First-principles data

crystal  symmetry  functional  remark  excess enthalpy over a mechanical mixture of R3̄m Zn₃Ga₅ and R3̄m Zn₃Al₅ [meV/atom]
Zn3Al3Ga2  R-3m  MACE-MPA-0 (machine-learned potential)  doubtful: the cell and its end members may not have kept one structure  3.749
Zn₃AlGa₄  R3̄m, #166  HSE06  doubtful: the cell and its end members may not have kept one structure  20.78